DFT results

* Ba3Ca3Au2Si(11-20) surface (P-62m): DFT-r2SCAN specific surface energy 0.45 J/m2
* KMgBi(1 0 0) surface (Pnma): DFT-r2SCAN specific surface energy 0.37 J/m2
* Ba2SrMgTa2O9 (P-3m1), (0001) surface: DFT-r2SCAN specific surface energy 1.27 J/m2
* Mn2Ti2F15(1 0 -1) surface (C2): r2SCAN+U+rVV10 specific surface energy 0.49 J/m2
* Al17P18H3 (R3m), (10-10) surface: DFT-r2SCAN specific surface energy 0.85 J/m2
* Th4TiN5(1 1 0) surface (Immm): DFT-r2SCAN specific surface energy 1.34 J/m2
* yttrium oxysulfate (Y2O2(SO4)) (C2/c), (1 1 0) slab: r2SCAN+rVV10 specific surface energy 1.13 J/m2
* ScCo3B2 (P6/mmm), (20-21) surface, no spin: DFT-PBEsol specific surface energy 2.84 J/m2
* RePt(10-10) surface (P-6m2): DFT-r2SCAN specific surface energy 2.49 J/m2
* Cd16Be3PdS20 (I-4), (100) surface: DFT-r2SCAN (remark: perhaps lowered by a distortion) specific surface energy 0.68 J/m2
* Ca2Bi2O7(1 1 2) surface (Imma): DFT-r2SCAN (remark: may be polar) specific surface energy 0.98 J/m2
* perovskite calcium manganite(0 1 2) surface (Pnma): DFT-r2SCAN specific surface energy 1.58 J/m2
* PbVO3 (P4mm), (101) surface: r2SCAN+rVV10 (remark: may be polar) specific surface energy 0.93 J/m2
* CoGa2Al6 (P-62m), (10-12) surface, no spin: DFT-r2SCAN specific surface energy 1.01 J/m2
* Li3Zn2Be2Al3S10(1 0 0) surface (P2_1): DFT-r2SCAN specific surface energy 0.51 J/m2
* Sc7HfV7O28(CO4) (Fmm2), (010) surface: DFT-r2SCAN specific surface energy 0.64 J/m2
* In2MoO6(10-11) surface (P321): DFT-r2SCAN specific surface energy 0.93 J/m2
* PtGe3O8(2 0 1) surface (P-42_1m): DFT-r2SCAN specific surface energy 1.40 J/m2
* PtS (P42/mmc), (100) surface: r2SCAN+rVV10 specific surface energy 1.33 J/m2
* TiFeCuSb(1 1 1) surface (F-43m): DFT-r2SCAN specific surface energy 0.68 J/m2
* Ta3W5Mo4 (C2/m), (010) surface: DFT-r2SCAN specific surface energy 3.23 J/m2
* Ta3C2(01-18) surface (R-3m): DFT-r2SCAN specific surface energy 2.61 J/m2
* Be2ZnH6(1 1 0) surface (Ibam): DFT-r2SCAN specific surface energy 0.20 J/m2
* ordered InSb0.25As0.25P0.5(1 1 -2) surface (C2): r2SCAN+rVV10 specific surface energy 0.71 J/m2